Computed values

When substitutional Ge on the Si site next to substitutional vanadium on the Si site in 4H-carborundum (4H polytype, charge +1, on the Si site with 4 C at 1.89 to 1.90 Å and the Si site with 4 C at 1.88 to 1.89 Å, atom: Ge with 4 C at 1.95 to 1.99 Å, part of the defect) is calculated with r2SCAN ΔSCF (remark: such values missed their lab check), the core-level Ge 2p binding-energy shift (relative to Ge on Si's site at charge 0) is 0.46 eV, the initial-state part of the Ge 2p shift (relative to Ge on Si's site at charge 0) is 0.51 eV and the final-state (screening) part of the Ge 2p shift (relative to Ge on Si's site at charge 0) is -0.05 eV.

We ran HSE06 ΔSCF on a Ge atom (bonded to 2 Si at 2.38 to 2.39 Å and 2 Ge at 2.42 to 2.44 Å; 3.8 Å from the defect's centre; 2.1 Å into the Si0.5Ge0.5 from the interface) at a Ge vacancy (charge 0; 4.9 Å into the Si0.5Ge0.5 from the interface) in a stack of heteroepitaxial Si$_{0.5}$Ge$_{0.5}$ on Si(001) constrained to the substrate's in-plane lattice constant (remark: atoms' shifts narrowly missed their lab check; one small model of the interface) and found that its core-level Ge 2p binding-energy shift (relative to the mean line inside the Si0.5Ge0.5 without the defect) is -0.08 eV.

When a Ge atom (bonded to 1 O at 1.79 Å and 3 Ge at 2.47 to 2.51 Å; 1.5 Å from the defect's centre; 0.9 Å into the amorphous GeO2 from the interface) at an O vacancy (charge 0; 1.5 Å into the amorphous GeO2 from the interface) in a stack of GeO$_2$/Ge(001) is calculated with r2SCAN ΔSCF on HSE06 geometries (remark: atoms' shifts narrowly missed their lab check; one small model of the interface; includes this model's interface dipole), the core-level Ge 2p binding-energy shift (relative to the mean line inside the Ge without the defect) is 0.76 eV.

We ran PBEsol ΔSCF on r2SCAN geometries on Ga on Ge's site next to interstitial F in diamond-cubic Ge (Fd-3m) (at the measured lattice, charge 0, atom: Ge with 1 F at 1.86 Å and 3 Ge at 2.42 to 2.43 Å, 1.9 Å from the defect) (remark: such values missed their lab check; one k-point can split like atoms by about 0.3 eV) and found that its core-level Ge 2p binding-energy shift (relative to the perfect crystal) is 0.60 eV.